| formula | system | functional | remark | shortest bond length Mo-F [Å] | longest bond length Mo-F [Å] | shortest bond length Mo-Ta (to the surface) [Å] | longest bond length Mo-Ta (to the surface) [Å] | height above the adsorbate-free surface's top heavy atom [Å] |
|---|---|---|---|---|---|---|---|---|
| bare Ta(110) | Mo atom (in F4Mo; bonded to 4 F, and to 2 Ta of the surface) of reacted MoF6 (split into F4Mo (on Ta) and 2 × F (on Ta)), coverage 0.81 per nm² | r2SCAN+rVV10 | other products may be lower | 2.03 | 2.04 | 2.57 | 2.63 | 2.0 |